Within r²SCAN, a substitutional tantalum impurity at the scandium site in ScIrGa2 (P21/m) (1 in 8) is found to have a DOS within ~0.4 eV of E_F of 0.508 states/eV per atom.
Within HSE06+D3(BJ), C substituting for S (site 3 of 3) in Ta2PdS6 (C2/m) (1 in 18) is found to have a DOS within ~0.4 eV of E_F of 0.165 states/eV per atom.